intermetallic Pd3AuSn2 (space group P-3m1)
functional: HSE06
volume: 17.2 Å3/atom

MgSn3O4 (space group Pmm2)
functional: r²SCAN+rVV10
volume: 17.1 Å3/atom

Hf4CN3 (space group Cmmm)
functional: r2SCAN
volume: 11.7 Å3/atom

intermetallic Ni2InSn (space group P63/mmc)
functional: BEEF-vdW
volume: 16.8 Å3/atom